First-principles data

NiCuSn2 (Pmma) was studied in PBE, where its mean density of states in a window of roughly ±0.2 eV centred on E_F equals 0.425 states/eV per atom.

Within SevenNet-l3i5 (machine-learned potential), CO₆Sn₂ (C222) is found to have a volume per atom of 16.9 Å³ per atom.

potassium arsenite (KAsO₂) (R3̄m) was studied in RPBE, where its wavenumber of the lowest-lying optical phonon at the Brillouin zone centre (negative if imaginary) equals -196.9 cm-1.

zirconium titanate (ZrTiO₄) (C2/m) was studied in PBEsol, where its wavenumber of the lowest-lying optical phonon at the Brillouin zone centre (negative if imaginary) equals 105.8 cm-1.

Nb₆W (Fmmm) (uniaxially strained by +2.4% along [100], zero transverse strain) was studied in PBE, where its mean density of states in a window of roughly ±0.2 eV centred on E_F equals 1.185 states/eV per atom.

Within LAK, GeO₃Zr (Pm3̄m) is found to have a bulk elastic modulus of 165 GPa.

Within revPBE, Br₃CsTi (P6₃/mmc) (uniaxial [11̄00] strain of +3%) is found to have a mean density of states in a window of roughly ±0.2 eV centred on E_F of 0.747 states/eV per atom, a near-E_F spin polarization of 81.02 % and a maximum spin magnetic moment on a single atom of 1.383 μ_B.

Within RPBE, rock-salt scandium nitride (Fm3̄m) (uniaxial [110] strain of -2.4%) is found to have a mean density of states in a window of roughly ±0.2 eV centred on E_F of 0.019 states/eV per atom, a strain energy E_s of 8.152 meV/atom and an axial stress under uniaxial loading (tensile positive) of -9.169 GPa.

Within SevenNet-l3i5 (machine-learned potential), B₄Hf₃Ti (Cmmm) (external pressure of 9 GPa) is found to have a volume per atom of 12.9 Å³ per atom.

minrecordite (C₂CaO₆Zn) was studied in SevenNet-0 (machine-learned potential), where its volume per atom equals 11.2 Å³ per atom.

Al₃As₃In₂P₂ (Imm2) was studied in revTPSS, where its directionally averaged hole effective mass (harmonic mean) equals 0.221 m0.

AlGaInSb₃ (Imm2) was studied in PBEsol, where its theoretical electronic band gap equals 0.19 eV.